According to HISS, the orthorhombic intermetallic V5Ru6Zn (010) surface (Cmmm) (12.6 Å thick) has a calculated bandgap of 0.0 eV. According to hybrid DFT (HSE06), the orthorhombic cesium lithium copper bromide CsLiCu2Br4 (010) surface (I222) (12.5 Å thick) has an average nearest-neighbour interatomic distance of 2.484 Å, a film thickness (nucleus to nucleus) of 11.42 Å and a separation of the closest pair of atoms of 2.263 Å. According to OFR2, Na substituting for Al in Pt3Al (P4/mbm) (1 in 8) has a near-Fermi-level density of states (DOS, window half-width ≈ 0.4 eV) of 0.632 states/eV per atom. At the r²SCAN+D3(BJ)-ATM level, Sr2Sn3O8 (C2/m) shows an orientationally averaged effective hole mass (harmonic average) of 4.636 m0. At the vdW-DF2 level, the orthorhombic potassium zirconium fluoride KZrF5 (001) surface (Immm) (4.6 Å thick) (remark: doubtful: it includes the strain energy of another functional's geometry) shows a surface formation energy of 0.2 J m-2. According to DFT-PBEsol, the monoclinic intermetallic Ba2Pt2In (100) surface (C2/c) (10.1 Å thick) has a surface formation energy of 0.7 J m-2. According to hybrid DFT (HSE06), the orthorhombic niobium cobalt germanide NbCoGe (010) surface (Pnma) (5.6 Å thick) has a vacuum work function of 4.6 eV. At the DFT-PBEsol level, a neutral vacant tin site (Va_Sn) (site 2 of 3) in monoclinic Sn3GeO8 (Cm) (supercell of 36 atoms) shows a calculated largest energy gap near the Fermi level of 1.460 eV and a calculated energy gap between occupied and unoccupied states of 0.000 eV. According to r²SCAN+D4, the orthorhombic calcium copper oxide Ca3Cu2O5 (010) surface (Immm) (3.8 Å thick) has a surface formation energy of 1.4 J m-2. At the DFT-PBEsol level, the (110) surface of Ti3Co2Cu (P4/mmm) (8.3 Å film) shows a magnetic moment of 0.1 μB per atom. At the DFT-PBEsol level, monoclinic GaIn5As2Sb4 (C2) shows an E_form of -0.1 eV/atom. At the PET-OMat-S (machine-learned potential) level, SrPdIn3Ga (Cm) shows a K0 of 50 GPa. According to DFT-PBEsol, triclinic CdGe2O5 (P-1) has an E_form of -1.6 eV/atom. According to PET-OMat-S (machine-learned potential), yttrium incorporated on the tantalum sublattice (Y_Ta) in orthorhombic TaLaO4 (1/4 substitution) has a substitution energy E_sub of 2.8 eV. At the DFT-PBEsol level, the (100) surface of YScSb (P4/nmm) (8.6 Å film) shows a calculated bandgap of 0.0 eV. According to DFT (r2SCAN), a neutral vacant boron site (Va_B) in AlB2-type NbB2 (supercell of 24 atoms) has a near-Fermi-level density of states (DOS, window half-width ≈ 0.4 eV) of 0.277 states/eV per atom. At the BEEF-vdW level, a neutral Cu-on-Pd antisite (4-fold site) in Pd3CuO6 (Cmmm) (30-atom cell) shows a near-Fermi-level density of states (DOS, window half-width ≈ 0.4 eV) of 0.346 states/eV per atom. According to PET-OMat-S (machine-learned potential), chlorine incorporated on the selenium sublattice (Cl_Se) (next to 2 Bi, 1 La and 3 Li) in monoclinic lithium lanthanum bismuth selenide Li2LaBiSe4 (P2/m) (1/16 substitution) has a substitution energy E_sub of -0.7 eV. According to hybrid DFT (HSE06), V3WAl2C2 (P3m1) has a near-Fermi-level density of states (DOS, window half-width ≈ 0.4 eV) of 0.428 states/eV per atom. At the hybrid DFT (HSE06) level, a (010) surface slab of scandium titanium germanide ScTiGe4 (around 9 Å in thickness, indices relative to the ordered structure's axes, outermost Sc exchanged for Y) shows a calculated bandgap of 0.0 eV. At the hybrid DFT (HSE06) level, As substituting for Ge in SrInGeH (P3m1) (1 in 9) shows a calculated largest energy gap near the Fermi level of 0.761 eV and a calculated energy gap between occupied and unoccupied states of 0.000 eV. At the DFT-PBEsol level, tetragonal intermetallic CoPd9Cu2 (P4/mmm) (remark: not the ground state) shows a near-Fermi-level density of states (DOS, window half-width ≈ 0.4 eV) of 1.178 states/eV per atom, a spin polarisation near the Fermi level of -27.19 % and a largest single-site spin moment (m_max) of 2.089 μ_B. At the DFT (r2SCAN) level, CsCl-type AlIr shows a length of lattice vector a of 2.993 Å. Measurements on it find a = 2.983 Å (CsCl type). At the DFT (r2SCAN) level, calcium incorporated on the strontium sublattice (Ca_Sr) in orthorhombic strontium palladium indium arsenide Sr2Pd4InAs3 (C222) (1/6 substitution) shows a length of lattice vector a of 6.162 Å, a lattice parameter b of 6.171 Å, a lattice parameter c of 10.75 Å, an average distance from the impurity site to the 17 nearest atoms of 3.401 Å and a change in average atomic volume of -0.768 %. At the PBEsol+D3 level, the monoclinic K5H3F2 (010) surface (C2/m) (5.8 Å thick) shows a surface formation energy of 0.5 J m-2. At the DFT-PBEsol level, tetragonal Pt12SiGe3 (P-42m) (remark: doubtful: the cell and its end members may not have kept one structure) shows an alloy formation enthalpy from the I4/mcm parent compounds Pt3Ge and Pt3Si of 2.739 meV atom⁻¹. At the hybrid DFT (HSE06) level, triclinic GaMnCuSeS2 (P1) (remark: not the ground state) shows a largest single-site spin moment (m_max) of 4.424 μ_B. According to MACE-MPA-0 (machine-learned potential), Bi substituting for Sn in Pd5Sn2 (C2/c) (1 in 8) has a substitution energy E_sub of 0.8 eV. At the HSE12s level, ε-Al8Fe5 shows a near-Fermi-level density of states (DOS, window half-width ≈ 0.4 eV) of 0.260 states/eV per atom, a spin polarisation near the Fermi level of -7.90 % and a largest single-site spin moment (m_max) of 2.971 μ_B. According to vdW-DF2, the (010) surface of Tl4SSe (C2/m) (6.5 Å film) has an ionization potential (IP) of 4.5 eV. According to DFT-PBEsol, the monoclinic intermetallic YNiZn3 (100) surface (P2_1/m) (12.1 Å thick) has a vacuum work function of 3.5 eV. According to hybrid DFT (HSE06), a neutral indium self-interstitial (In_i) in trigonal Ga3In3As2Sb4 (P3m1) (36 atoms per supercell, pure elements as reference) (remark: doubtful: it includes the strain energy of another functional's geometry) has a formation energy of 2.0 eV.